DFT results

formula & space group & case & theory & result \\
\hline
InZn₃AgSe₅ & P1, #1 & in the unit cell of AgZn₃InS₅ & GGA-PBEsol & lowest zone-centre optic mode frequency (negative when imaginary) 13.57 cm^-1 \\
Ir₅Nb & Cmmm, #65 & - & GGA-PBEsol & lowest zone-centre optic mode frequency (negative when imaginary) 121.1 cm^-1 \\
Ca4Pt2FeNiN2 & I4/mmm & +1.6% biaxial strain in the (001) plane, other dimensions held & r²SCAN & lowest zone-centre optic mode frequency (negative when imaginary) 30.98 cm^-1 \\
Ir₇Ti & Fm3̄m, #225 & - & SevenNet-l3i5 (machine-learned potential) & lowest zone-centre optic mode frequency (negative when imaginary) 71.52 cm^-1 \\
B₃AlP₃Sb & Cm, #8 & - & r²SCAN & lowest zone-centre optic mode frequency (negative when imaginary) 117.6 cm^-1 \\
FeEu₂H₆ & Fm3̄m, #225 & (001) biaxial strain, ε = -1% & GGA-PBEsol & lowest zone-centre optic mode frequency (negative when imaginary) 108.8 cm^-1 \\
ZnGaInO₄ & R3m, #160 & at a pressure of 5 GPa & r²SCAN & lowest zone-centre optic mode frequency (negative when imaginary) 88.90 cm^-1; average κ_L at 300 K 25.42 W m-1 K-1; basal-plane (⊥ c) lattice thermal conductivity at T = 300 K 29.13 W m-1 K-1; lattice thermal conductivity in the c direction at 300 K 17.99 W m-1 K-1; average κ_L at 300 K (isotopically pure) 26.09 W m-1 K-1 \\
NbLi₃O₄ & I4/mmm, #139 & - & MACE-MPA-0 (machine-learned potential) & lowest zone-centre optic mode frequency (negative when imaginary) -147.0 cm^-1 \\
PbB₂GeO₆ & R3̄, #148 & - & GGA-PBEsol & lowest zone-centre optic mode frequency (negative when imaginary) 88.45 cm^-1; direction-averaged optical dielectric constant 4.101; zero-frequency electronic refractive index (directional average) 2.025; birefringence Δn (n_e − n_o) -0.084 \\
HgCdSe₂ & Cm, #8 & (001) biaxial strain, ε = +1.5% & r²SCAN & lowest zone-centre optic mode frequency (negative when imaginary) 20.44 cm^-1 \\
V2Cu & Fmmm & - & GGA-PBEsol & lowest zone-centre optic mode frequency (negative when imaginary) 124.1 cm^-1; electron-phonon coupling parameter 0.439; electron mean free path at 300 K 5.353 nm \\
Cd₃MgO₄ & P4̄3m, #215 & +1.5% uniaxial strain parallel to [110] & r²SCAN & lowest zone-centre optic mode frequency (negative when imaginary) 77.85 cm^-1 \\
CoB & Pnma, #62 & (010) in-plane biaxial strain of +3%, no out-of-plane cell relaxation & GGA-PBEsol & lowest zone-centre optic mode frequency (negative when imaginary) 174.4 cm^-1 \\
Cu₂SiS₃ & Cmc2₁, #36 & -1% uniaxial strain parallel to [100] & GGA-PBEsol & lowest zone-centre optic mode frequency (negative when imaginary) 68.07 cm^-1; direction-averaged optical dielectric constant 9.154; zero-frequency electronic refractive index (directional average) 3.026 \\
PtPdMg₂Ca & Cmcm, #63 & - & PET-MAD-S 1.6 (machine-learned potential) & lowest zone-centre optic mode frequency (negative when imaginary) 56.55 cm^-1 \\
ScLuB₂O₆ & R3̄, #148 & +1% uniaxial strain parallel to [0001] & HSE & lowest zone-centre optic mode frequency (negative when imaginary) 134.2 cm^-1 \\